Simulation summary

Within PBE, ferroelectric LiNbO3 (space group R3c) (remark: doubtful) is found to have a harmonic mean of the directional hole effective masses of 1.909 m_0. Within MACE-MPA-0 (machine-learned potential), CrHfC (space group Pnma) (remark: without LO-TO splitting) is found to have a highest Γ-point phonon frequency of 482 cm⁻¹. Within PBE, ordered HgSe<sub>0.5</sub>Te<sub>0.5</sub> (space group P-4m2) (-3% uniaxial strain along [001]) is found to have a cell parameter a of 4.632 Å, a cell length c of 6.245 Å, a density of 7.533 g/cm^3, a mean nearest-neighbor separation of 2.769 Å, a shortest Hg–neighbor distance in the first coordination shell of 2.743 Å and a maximum first-shell bond length around mercury of 2.845 Å. SnSi3O8 (space group Fmm2) was studied in rigid-ion Morse (force field), where its minimum optical phonon frequency ω<sub>min</sub> at the Γ point (imaginary modes negative) equals -55.48 cm⁻¹. Within PET-OMat-S (machine-learned potential), WNb<sub>2</sub>Ta<sub>2</sub>B<sub>5</sub> (space group R-3m) (remark: without LO-TO splitting) is found to have a highest Γ-point phonon frequency of 696 cm⁻¹. Within Stillinger-Weber (force field), Zn<sub>3</sub>S<sub>2</sub>Te (space group P3m1) (+2% biaxial strain in the (0001) plane, other dimensions held) is found to have an energy difference ΔE with respect to the unstrained lattice of 14.90 meV atom⁻¹ and a mean in-plane stress (negative in compression) of 4.885 GPa. Within PBEsol, ordered Mg<sub>0.25</sub>Zn<sub>0.75</sub>O (space group Amm2) (-1.2% biaxial strain in the (010) plane) is found to have a m<sub>e</sub>* of 0.22 m_0. ordered PbZr<sub>0.5</sub>Ti<sub>0.5</sub>O<sub>3</sub> (space group Pmm2) was studied in LAK (remark: doubtful), where its m<sub>e</sub>* equals 1.28 m_0.